DFT results

We ran a learned potential (on structures that it relaxed and DFT didn't) on triclinic VSc₂O₄ (space group P-1) (ion: Cu, by: interstitial, directions: 1) and found that its MLFF-predicted migration energy E_m of Cu_i along the easiest route is 1.52 eV.